DFT results

| Formula | Symmetry | Theory | Shear modulus [GPa] | Young's modulus [GPa] | Poisson ratio | Density [g/cm³] | Hydrostatic bulk modulus [GPa] | Universal anisotropy index |
|---|---|---|---|---|---|---|---|---|
| TiNbSe | P4/nmm | r2SCAN+rVV10 | 45.8 | 113 | 0.23 | 6.55 | 55.2 | 2.5 |
| MoPt3Si4 | Pnma | r2SCAN meta-GGA | 96.7 | 250 | 0.30 | 11.1 | 204 | 0.28 |
| AgMgAlF6 | P-31c | r2SCAN meta-GGA | 20.8 | 55.9 | 0.35 | 3.90 | 53.6 | 1.3 |
| ScRh3Ga2 | P-3m1 | r2SCAN meta-GGA | 80.1 | 211 | 0.31 | 9.50 | 190 | 0.03 |